DFT results

With r2SCAN+D4, we obtain for Ag2WO4 (space group Pnn2) (remark: the highest of several in any direction) a LO phonon at Γ of 897 cm⁻¹. Calculations on MgAl2O4 spinel (space group Fd-3m) with HSE06 (remark: the highest of several) yield a LO phonon at Γ of 859 cm⁻¹. Calculations on trigonal lithium hexafluorozirconate with LDA (remark: the highest of several in any direction) yield a LO phonon at Γ of 650 cm⁻¹. With B3LYP, we obtain for InTe (space group Fm-3m) (remark: the same as its TO mode, since it is a metal in this method) a LO phonon at Γ of 56.2 cm⁻¹. Calculations on monoclinic CuO (space group C2/c) with r2SCAN+rVV10 (remark: the highest of several in any direction; with HSE06's ε∞) yield a LO phonon at Γ of 655 cm⁻¹. Calculations on lanthanum vanadate (space group P2₁/c) with PBEsol (remark: the highest of several in any direction) yield a LO phonon at Γ of 928 cm⁻¹. With r2SCAN0, we obtain for t-sodium thioantimonate (remark: the highest of several in any direction) a LO phonon at Γ of 423 cm⁻¹. Calculations on cubic silicon pyrophosphate (space group Pa3̄) with revPBE (remark: the highest of several) yield a LO phonon at Γ of 1277 cm⁻¹. With BLYP, we obtain for NaCl-type thulium monotelluride (4f states included as valence states) (remark: the same as its TO mode, since it is a metal in this method) a LO phonon at Γ of 99.1 cm⁻¹. Measurements on it find a zone-centre LO phonon of 146 cm⁻¹ (IR reflectivity). With r2SCAN+D3, we obtain for NaCl-type ytterbium monosulfide (remark: the same as its TO mode, since it is a metal in this method) a LO phonon at Γ of 237 cm⁻¹. Measurements on it find a zone-centre LO phonon of 272 cm⁻¹ (IR). Calculations on tarapacaite (potassium chromate) with PBE0 (remark: the highest of several in any direction) yield a LO phonon at Γ of 1021 cm⁻¹. Calculations on Rb2ZrF6 (space group P-3m1) with r2SCAN+D3 (remark: the highest of several in any direction) yield a LO phonon at Γ of 587 cm⁻¹. Calculations on spinel cadmium chromite (space group Fd3̄m) with PBEsol+U, on the crystal relaxed again in that, with a U of 2.8 eV on Cr (remark: the highest of several) yield a LO phonon at Γ of 655 cm⁻¹. Calculations on anosovite-type tantalum(V) nitride with r2SCANh (remark: the highest of several in any direction) yield a LO phonon at Γ of 975 cm⁻¹. With r2SCAN+rVV10, we obtain for rhombohedral bismuth telluride (space group R3̄m) (remark: the highest of several in any direction) a LO phonon at Γ of 144 cm⁻¹. Calculations on hexagonal cadmium selenide with HSE06+D3 (remark: the highest of several in any direction) yield a LO phonon at Γ of 215 cm⁻¹. Experimentally, CdSe (P63mc) has a zone-centre LO phonon of 211 cm⁻¹. With HSE06, we obtain for potassium hexafluoroyttrate (space group P2₁/c) (remark: the highest of several in any direction) a LO phonon at Γ of 463 cm⁻¹. With HSE06, we obtain for chalcopyrite CuGaS2 (space group I-42d) (remark: the highest of several in any direction) a LO phonon at Γ of 396 cm⁻¹. With r2SCAN0, we obtain for zircon-type terbium phosphate (remark: the highest of several in any direction) a LO phonon at Γ of 1227 cm⁻¹. Calculations on CuCrO2 (space group R-3m) with revPBE+D3 (remark: the highest of several in any direction) yield a LO phonon at Γ of 723 cm⁻¹. With r²SCAN, we obtain for spinel ZnCr2S4 (space group Fd-3m) (remark: the highest of several; with HSE06's ε∞) a LO phonon at Γ of 394 cm⁻¹. Calculations on perovskite rubidium cobalt fluoride with PBEsol (remark: the highest of several) yield a LO phonon at Γ of 446 cm⁻¹. Calculations on BiCu3S3 (space group P212121) with PBE (remark: the highest of several in any direction) yield a LO phonon at Γ of 328 cm⁻¹. Calculations on wurtzite beryllium oxide with HSE06 (remark: the highest of several in any direction) yield a LO phonon at Γ of 1120 cm⁻¹. Experimentally, BeO (P63mc) has a zone-centre LO phonon of 1095 cm⁻¹ (wurtzite, single crystal, E1). With revPBE+D3, we obtain for wurtzite cadmium sulfide (space group P6₃mc) (remark: the highest of several in any direction) a LO phonon at Γ of 296 cm⁻¹. Measurements on CdS (P63mc) find a zone-centre LO phonon of 306 cm⁻¹ (wurtzite, A1). Calculations on ErPO4 (space group I41/amd) with PBE+D3 (remark: the highest of several in any direction) yield a LO phonon at Γ of 1157 cm⁻¹. With r2SCAN+D4, we obtain for delafossite copper indium oxide (space group R3̄m) (remark: the highest of several in any direction) a LO phonon at Γ of 722 cm⁻¹. With HSE06+D3, we obtain for zinc oxide (remark: the highest of several in any direction) a LO phonon at Γ of 601 cm⁻¹. In experiments on ZnO (P63mc), the zone-centre LO phonon is 583 cm⁻¹ (wurtzite, E1 (E perpendicular to c)). With RPBE, we obtain for scheelite-type strontium molybdate (remark: the highest of several in any direction) a LO phonon at Γ of 871 cm⁻¹. With BLYP, we obtain for tungsten oxytetrachloride (space group I4) (remark: the highest of several in any direction) a LO phonon at Γ of 866 cm⁻¹. With r²SCAN, we obtain for calomel (mercurous chloride) (remark: the highest of several in any direction) a LO phonon at Γ of 282 cm⁻¹. With r2SCANh, we obtain for rutile zinc fluoride (space group P4₂/mnm) (remark: the highest of several in any direction) a LO phonon at Γ of 513 cm⁻¹.